formula & space group & system & method & remark & result \\
\hline
PH$_{4}$Br (phosphonium bromide) & P4/nmm, tetragonal & isolated sheet, 1-layer slab & rVV10 & - & electron affinity 2.26 eV \\
CaCs$_{2}$F$_{4}$ & I4/mmm, tetragonal & - & DFT-LDA & - & calculated band gap 5.87 eV \\
CdK$_{2}$O$_{4}$Pb & P2/m, monoclinic & neutral potassium-site vacancy (V$_{\mathrm{K}}$) (site 1 of 2), 32 atoms per supercell & HSE & - & calculated widest gap near the Fermi level 1.357 eV; calculated gap between filled and empty levels 0.428 eV; net spin moment of the cell 1 μB; largest spin moment on one atom 0.204 μB \\
Y5Ge3 & P63/mcm & Li substituting for Ge, 16.7% Li & OFR2 & - & density of states within about 0.4 eV of the Fermi level 0.788 states/eV per atom \\
(11$\bar{2}$0) AgIrLa$_{2}$ surface & R$\bar{3}$m, rhombohedral & film 4.2 angstroms in thickness & r²SCAN & - & surface energy 0.89 J/m2 \\
(100) Ag$_{2}$GeMgS$_{4}$ surface & I$\bar{4}$, tetragonal & film 8.5 angstroms in thickness & r²SCAN & - & calculated band gap 1.71 eV \\
(001) Ni$_{3}$Rh$_{2}$ surface & Immm, orthorhombic & film 6.4 angstroms in thickness & WC & - & density of states within about 0.2 eV of the Fermi level 1.967 states/eV per atom; spin polarisation near the Fermi level -40.46 %; largest spin moment on one atom 0.817 μB \\
CuGa$_{3}$Nd & I4mm, tetragonal & - & r²SCAN & - & magnetic moment 0.65 μB/atom \\
TaFePd14 & P4/mmm & - & MS-PBEl & - & density of states within about 0.4 eV of the Fermi level 0.967 states/eV per atom; spin polarisation near the Fermi level -10.57 %; largest spin moment on one atom 3.471 μB \\
Ta3W13 & Amm2 & neutral Ta vacancy (next to 1 Ta and 7 W), 32-atom cell & HSE & - & density of states within about 0.4 eV of the Fermi level 0.402 states/eV per atom \\
(010) Cr$_{4}$Ni surface & Fmmm, orthorhombic & film 5.8 angstroms in thickness & r²SCAN & doubtful & spin polarisation near the Fermi level 5.59 %; largest spin moment on one atom 2.966 μB \\
Au$_{2}$Ge$_{2}$MgSr & C2/m, monoclinic & lithium dopant on a gold site (Li$_{\mathrm{Au}}$), site fraction 1/8 & r2SCAN+rVV10+SOC & doubtful & density of states within about 0.4 eV of the Fermi level 0.385 states/eV per atom \\
LaFe2Si & R-3m & (11-20) surface, 8.1 Å film & PBEsol+DMFT & - & calculated band gap 0.00 eV \\
CuMg$_{2}$Sc$_{3}$ & P4/mmm, tetragonal & - & GGA-PBEsol & without LO-TO splitting & highest zone-center phonon 259 cm-1 \\
MoTa$_{8}$V & Cm, monoclinic & - & HSE & - & formation energy -0.02 eV/atom \\
(100) AsSr surface & Immm, orthorhombic & film 9.1 angstroms in thickness & HISS & - & calculated smallest direct gap 1.106 eV \\